{"formula": "D022 TaAl3", "sg": "I4/mmm", "xc": "PET-OMAD-S (machine-learned potential)", "remark": "without LO-TO splitting", "highest phonon wavenumber at q = 0 (without LO–TO splitting) [cm^-1]": 340}
{"formula": "AgNi2In", "sg": "F-43m", "xc": "DFT-PBEsol", "remark": "without LO-TO splitting", "highest phonon wavenumber at q = 0 (without LO–TO splitting) [cm^-1]": 203}